hydroxylated wurtzite ZnO(0001), with 5.6 bridging OH per nm², surface Zn atom (bonded to 3 O, and to O of the adsorbate; 1.4 Å below the adsorbate-free surface's top heavy atom) beside the adsorbed product of the step OH* + MeOH → OMe* + H2O, coverage 0.92 per nm² by PBEsol ΔSCF on r2SCAN+rVV10 geometries (remark: the slab has an unscreened polarization field; the slab's own field lowers the top's lines by roughly 0.2 eV against the substrate's; the product may have lower forms) -> core-level Zn 2p3/2 binding-energy shift (relative to the substrate's own line) 0.20 eV